According to PBEsol+DMFT, ZrNbTi₂V₂Ru₂ (P4̄m2, No. 115) has a maximum dynamically screened moment of a d shell in the paramagnetic state of 1.540 μ_B, a maximum instantaneous local moment of a d shell of 2.350 μ_B and a mass enhancement m*/m of 2.321.
According to PBEsol+DMFT, Mn₃NiAl₄ (Pmmm, No. 47) has a maximum dynamically screened moment of a d shell in the paramagnetic state of 2.213 μ_B and a maximum instantaneous local moment of a d shell of 2.696 μ_B.
At the PBEsol+DMFT level, Sr₂Ni₃O₅ (Immm, No. 71) shows a maximum dynamically screened moment of a d shell in the paramagnetic state of 1.866 μ_B and a maximum instantaneous local moment of a d shell of 1.905 μ_B.
According to PBEsol+DMFT, ScBiRu2O6 (C2/m) has a maximum dynamically screened moment of a d shell in the paramagnetic state of 0.395 μ_B, a maximum instantaneous local moment of a d shell of 1.485 μ_B and a mass enhancement m*/m of 1.461.